wurtzite GaN [P63mc], As on N's site next to F on N's site, charge +1, spin 1/2, about C1 symmetry, nucleus: Ga with 3 N at 1.93 to 1.94 Å and 1 As at 2.31 Å, 3.69 Å from the atom with the most spin | r²SCAN on HSE06 geometries (remark: this charge is never the stable one) | ⁶⁹Ga nuclear quadrupole coupling eQV_zz/h: 7.50 MHz | spin-up minus spin-down electron count in the atom's Voronoi cell: 0.010 electrons